formula & space group & theory & electric field gradient Vzz at Ge [×10²¹ V/m²] & asymmetry parameter of the electric field gradient at Ge & magnitude of the Ge quadrupole coupling constant [MHz] & highest nuclear quadrupole resonance frequency of germanium [MHz] \\
\hline
Sc2Rh4GaGe & P4/mmm & r2SCAN meta-GGA & 0.80 & 0.00 & 3.78 & 0.630 \\